Calculated properties

formula & space group & system & functional & remark & energy of substitution [eV] \\
\hline
Nb$_{6}$MoRu & I4/mmm & Au replacing Ru, 1/4 substitution & OFR2 & doubtful: it includes the strain energy of another functional's geometry & 0.96 \\